First-principles data

compound  symmetry  method  remark  alloy formation enthalpy from the Imm2 parent compounds MgZn<sub>2</sub>SSe<sub>2</sub> and MgZn<sub>2</sub>STe<sub>2</sub> [meV atom⁻¹]
Mg1 S1 Se1 Te1 Zn2  C2  HSE06  doubtful: it includes the strain energy of another functional's geometry  7.87
Mg2 S2 Se3 Te1 Zn4  C2  HISS  doubtful: it includes the strain energy of another functional's geometry  0.715